- elementary step *Al(CH3) + *H → *Al + *CH4 over Rh(211): RPBE//rev-vdW-DF2 activation barrier with respect to the separately adsorbed reactants 1.22 eV
- MoSi2(10-11) surface reaction SiBrCl* → SiBr* + Cl* (hexagonal crystal structure, Si-terminated slab): harmonic transition-state theory on r²SCAN+rVV10//rev-vdW-DF2 (remark: the same calculation in rev-vdW-DF2 missed its lab check on barriers) log10 kf(200 °C) in s⁻¹ 9.1, log10 kf(300 °C) in s⁻¹ 9.7, log10 kf(400 °C) in s⁻¹ 10.0, log10 of the site-normalized backward rate constant in s⁻¹ at unit coverages, 300 °C 4.6
- (0001) face of ruthenium with 25% of its hcp hollows filled by oxygen in a 2×2 superstructure, surface Ru atom (bonded to O and 9 Ru, and to Cl of the adsorbate; 1.1 Å below the adsorbate-free surface's top heavy atom; one of 4 alike) beside reacted Si(nPr)Cl3 (split into C3H7ClSi (on O and Ru) and 2 × Cl (on Ru)), coverage 0.99 × 10¹⁴ cm⁻²: PBEsol ΔSCF on r²SCAN+rVV10 geometries (remark: its lab check passed, but had no case like this; other products may be lower) binding energy of the Ru 3d5/2 photoemission line (zero at the Fermi level, calibrated using one measured line) 280.09 eV, Ru 3d5/2 CLS relative to the substrate component 0.10 eV
- gas-phase dissociative electron attachment e⁻ + Sc(MeCp) → Sc + MeCp⁻: CCSD(T)//ωB97X-D3(BJ) (remark: not checked against measurements) Eth (thermochemical, 0 K) 1.88 eV
- the gas-phase dissociative electron attachment e⁻ + IrI(CO)2 → Ir(CO)2 + I⁻: B2GP-PLYP-D3(BJ)//ωB97X-D3(BJ) (remark: not checked against measurements) Eth (thermochemical, 0 K) 0.04 eV
- amorphous Si3N4 with 4.3 NH2 and 4.3 NH per nm², bis(tert-butylimido)bis(dimethylamido)molybdenum adsorbed on a full inhibitor layer of acetic acid (bound by AcOH + NH2* → C2H3O2* + NH3; 4.3 per nm²), less one molecule per cell,, 1.16 nm² cell: r²SCAN+rVV10 (remark: not checked against measurements; one patch of a glass that a learned potential made; the slab has a lower form) energy of molecular adsorption, with negative values meaning bound -0.99 eV
- O_i in amorphous Ga2O3, site that at defect charge 0 hosts a peroxo group, with two O–Ga bonds of 1.95 and 2.01 Å from one O and two of 2.02 and 2.13 Å from the other: HSE06 (relaxed in HSE06) (remark: a learned potential made the glass; not checked against measurements, and a related check on crystals missed; the RPA puts such levels lower in energy; one site in one model) (0/-2) CTL below the CBM 1.50 eV
- As on B's site in free-standing monolayer h-BN: HSE (remark: depends on the cell's size; not checked against measurements) E_f (q = 0) vs. solid As and α-B 4.04 eV